Computed values

## NbCoP [P-62m]
HISS results
density of states within about 0.2 eV of the Fermi level: 0.440 states/eV per atom

## Y3Sc7, (100)-oriented film, ≈8-Å-thick layer, film plane {110} in the underlying cubic frame
DFT-r2SCAN results
density of states within about 0.2 eV of the Fermi level: 1.835 states/eV per atom

## La2NiAl4Ge2(100) [I4/mmm], 8.5 Å thick layer
HISS+SOC results
density of states within about 0.2 eV of the Fermi level: 0.374 states/eV per atom

## Pt2PdTe6(10-10) [P-31m], 12.1 Å thick layer
r2SCAN+SOC results
density of states within about 0.2 eV of the Fermi level: 0.458 states/eV per atom

## Au8Cu [I4/mmm]
DFT-PBEsol results
density of states within about 0.2 eV of the Fermi level: 0.263 states/eV per atom

## W2GeSi3(010) [P21/m], 9.1 Å thick layer
DFT-r2SCAN results
remark: doubtful
density of states within about 0.2 eV of the Fermi level: 0.484 states/eV per atom

## Ti2CF2 MXene, 2D sheet, 1L
HSE06+D3(BJ) results
density of states within about 0.2 eV of the Fermi level: 0.276 states/eV per atom

## MgHf2Ir3(101) [P4/mmm], 15.0 Å thick layer
DFT (LDA) results
density of states within about 0.2 eV of the Fermi level: 0.493 states/eV per atom

## W2ReS6 [Cm], 2D sheet, 1L
DFT (LDA) results
density of states within about 0.2 eV of the Fermi level: 0.549 states/eV per atom

## SrAl2H2(11-20) [P-3m1], 6.8 Å thick layer
DFT-r2SCAN results
density of states within about 0.2 eV of the Fermi level: 0.501 states/eV per atom

## PtGaAl4 [I41/amd], (110) surface, 10.5 Å film
r2SCAN+SOC results
density of states within about 0.2 eV of the Fermi level: 0.328 states/eV per atom

## HfAuZn4 [P6/mmm]
HISS results
density of states within about 0.2 eV of the Fermi level: 0.286 states/eV per atom